{"compound": "Bi2Te3", "system": "2D form, biaxially strained in plane by +2%", "method": "PW91", "energy relative to the unstrained structure [meV/atom]": 5.903, "average in-plane stress σ2D (+ tensile, − compressive) [N/m]": 1.238}
{"compound": "rhombohedral MgHgS2", "space_group": "#160", "system": "biaxial ε∥ = -3%, (0001) plane", "method": "r2SCAN", "energy relative to the unstrained structure [meV/atom]": 13.94, "mean in-plane stress σ∥ (positive = tensile) [GPa]": -3.048}
{"compound": "rhombohedral Ge9Si5", "space_group": "#160", "system": "under biaxial strain of +1.6% in the (0001) plane, other dimensions fixed", "method": "Tersoff (force field)", "energy relative to the unstrained structure [meV/atom]": 7.067, "mean in-plane stress σ∥ (positive = tensile) [GPa]": 3.157}
{"compound": "tetragonal LiInO2", "system": "biaxial ε∥ = +2.4%, (001) plane", "method": "PBE", "energy relative to the unstrained structure [meV/atom]": 6.833, "mean in-plane stress σ∥ (positive = tensile) [GPa]": 4.006}
{"compound": "WMoN2", "space_group": "Imm2", "system": "+0.5% uniaxial strain along [100]", "method": "PBEsol", "energy relative to the unstrained structure [meV/atom]": 0.373, "uniaxial stress σ (positive in tension) [GPa]": 2.648}
{"compound": "monoclinic Cd4S3Se", "space_group": "#8", "system": "under biaxial strain of -4.5% in the (001) plane, other dimensions fixed", "method": "Stillinger-Weber (force field)", "energy relative to the unstrained structure [meV/atom]": 49.57, "mean in-plane stress σ∥ (positive = tensile) [GPa]": -7.485}
{"compound": "Si2N2O", "space_group": "Cmc21", "system": "+3% biaxial strain in the (001) plane, other dimensions held", "method": "PBE+D3(BJ)", "energy relative to the unstrained structure [meV/atom]": 17.70, "mean in-plane stress σ∥ (positive = tensile) [GPa]": 8.181}
{"compound": "trigonal Ga3P2As", "space_group": "#156", "system": "under uniaxial strain of +0.75% in the [0001] direction", "method": "LDA", "energy relative to the unstrained structure [meV/atom]": 0.562, "uniaxial stress σ (positive in tension) [GPa]": 1.184}
{"compound": "monoclinic Ni4GeSi3", "space_group": "#6", "system": "biaxial ε∥ = +1.6%, (001) plane", "method": "GFN1-xTB (tight binding)", "remark": "doubtful: it relaxed to a cell whose proportions differ from the given one's by over 8%", "energy relative to the unstrained structure [meV/atom]": 2.830, "mean in-plane stress σ∥ (positive = tensile) [GPa]": 2.045}
{"compound": "monoclinic RuCoSi2", "space_group": "#4", "system": "biaxial ε∥ = -4.5%, (001) plane", "method": "PET-OMat-S (machine-learned potential)", "energy relative to the unstrained structure [meV/atom]": 52.86, "mean in-plane stress σ∥ (positive = tensile) [GPa]": -16.59}
{"compound": "Al3As2Sb", "space_group": "Imm2", "system": "+2% uniaxial strain along [010]", "method": "PBEsol", "energy relative to the unstrained structure [meV/atom]": 2.782, "uniaxial stress σ (positive in tension) [GPa]": 1.801}
{"compound": "monoclinic Cd2SnZnO4", "space_group": "#6", "system": "biaxial ε∥ = +2.4%, (001) plane", "method": "r2SCAN+D3(BJ)", "energy relative to the unstrained structure [meV/atom]": 5.902, "mean in-plane stress σ∥ (positive = tensile) [GPa]": 2.697}